{"formula": "NaLiNb2Te4", "sg": "P-3m1, trigonal", "xc": "HSE06", "theoretical band gap [eV]": 0.81}
{"formula": "BaAgSbSe3", "sg": "C2/c, monoclinic", "xc": "HSE06", "theoretical band gap [eV]": 1.73}
{"formula": "Sr2MnTiO6", "sg": "Pm-3m, cubic", "xc": "HSE06", "theoretical band gap [eV]": 1.95}
{"formula": "K3Na2ReO6", "sg": "C2/m, monoclinic", "xc": "r2SCAN", "theoretical band gap [eV]": 2.68}
{"formula": "C26H24Cl6N2O2Pt", "sg": "P-1, triclinic", "xc": "HSE06", "theoretical band gap [eV]": 2.83}
{"formula": "SrSn4Te6", "sg": "P1", "xc": "HSE06", "theoretical band gap [eV]": 0.42}
{"formula": "MgCdIn2Cl6", "sg": "P4mm, tetragonal", "xc": "HSE06", "theoretical band gap [eV]": 3.44}
{"formula": "La2AgGaTe5", "sg": "Cmc21", "xc": "HSE06", "theoretical band gap [eV]": 0.92}